Simulation summary

According to DFT (PBEsol), TbZnSn2 [P4/nmm] has a lowest q = 0 optical phonon frequency ν_opt (minus sign if imaginary) of 58.53 cm^-1.
At the HSE06+D3 level, RhInBr6 [C2] shows a lowest q = 0 optical phonon frequency ν_opt (minus sign if imaginary) of 60.84 cm^-1.
According to r²SCAN+rVV10, Hf3Se3S2Te [P1] has a lowest q = 0 optical phonon frequency ν_opt (minus sign if imaginary) of 57.29 cm^-1.
According to rVV10, PoTeSe4 [P2/m] ([100]–[010] shear strain: +1.8%) has a lowest q = 0 optical phonon frequency ν_opt (minus sign if imaginary) of 16.59 cm^-1.